Simulation summary

| formula | symmetry | theory | atomic volume [Å3/atom] |
|---|---|---|---|
| Ca₂₄FeRu₅O₃₆ | P3̄, #147 | DFT (r2SCAN) | 13 |